compound & space group & system & functional & remark & D(E) averaged from about 0.4 eV below to about 0.4 eV above E$_F$ [states/eV per atom] \\
\hline
Sc$_6$Se$_2$S$_3$ & C2/m, #12 & point defect P$_{\mathrm{S}}$ (site 2 of 2), substituted fraction x = 1/9 & r²SCAN & - & 0.501 \\
Nb$_2$W$_2$S$_3$Se$_5$ & Pm, #6 & point defect P$_{\mathrm{Se}}$ (site 1 of 5), substituted fraction x = 1/10 & SCAN+rVV10 & - & 0.417 \\
HfZr3Al2C2 & P3m1 & neutral C interstitial, 32-atom cell & LDA & - & 0.423 \\
SrRuSn$_3$ & I4mm, #107 & - & MS-PBEl & doubtful: a reported test of magnetic order or of stability may not show what is said of it & 0.627 \\
Ca$_2$Ir$_4$InGe$_3$ & C222, #21 & point defect Co$_{\mathrm{Ir}}$ (site 1 of 3), substituted fraction x = 1/12 & GGA-PBEsol & - & 0.445 \\
Nb$_4$InGaC$_2$ & P$\bar{6}$m2, #187 & neutral point defect V$_{\mathrm{C}}$, periodic cell with 32 atoms & TM & - & 0.492 \\
Sr$_2$Pd$_5$P$_2$ & P4/mmm, #123 & neutral point defect V$_{\mathrm{Sr}}$ (12-fold site), periodic cell with 36 atoms & GGA-PBEsol & - & 0.465 \\
RhAuCuZn & F$\bar{4}$3m, #216 & neutral point defect V$_{\mathrm{Rh}}$, periodic cell with 32 atoms & HSE & - & 0.214 \\
Ti$_3$C$_2$N & C2/m, #12 & point defect Hf$_{\mathrm{Ti}}$ (site 2 of 2), substituted fraction x = 1/15 & HISS+SOC & - & 0.183 \\
A15 Mo3Sn & Pm-3n & - & GGA-PBEsol & - & 0.569 \\
Hf$_4$ZrN$_4$ & I4/m, #87 & neutral point defect V$_{\mathrm{N}}$, periodic cell with 36 atoms & r²SCAN & - & 0.367 \\
Y$_3$PdZn$_3$Si$_2$ & P31m, #157 & neutral point defect V$_{\mathrm{Zn}}$, periodic cell with 27 atoms & r²SCAN & - & 0.396 \\
Y$_8$PtSe$_3$S$_4$ & R$\bar{3}$m, #166 & neutral point defect Se$_{\mathrm{S}}$ (site 1 of 2), periodic cell with 64 atoms & GGA-PBEsol & - & 0.469 \\
A15 Cr$_3$Ge & - & point defect W$_{\mathrm{Cr}}$, substituted fraction x = 1/24 & r2SCAN+rVV10 & - & 0.705 \\
Ge$_3$Si$_2$C & P3m1, #156 & - & TM & doubtful: the average over energy may be far from the value at the Fermi level itself, and can even change the other way & 0.143 \\
TaNi & P4/mmm, #123 & - & r²SCAN & - & 0.894 \\